{"compound": "CsNiH", "space_group": "Cmcm, orthorhombic", "system": "on the lattice of FrNiH", "method": "DFT (PBEsol)", "lowest optical-branch frequency at the BZ center (negative for an imaginary mode) [cm⁻¹]": 40.78}
{"compound": "ordered Ca2ZnSb0.5As0.5Bi", "space_group": "Cm, monoclinic", "method": "PET-OMAD-S (machine-learned potential)", "B0 [GPa]": 40}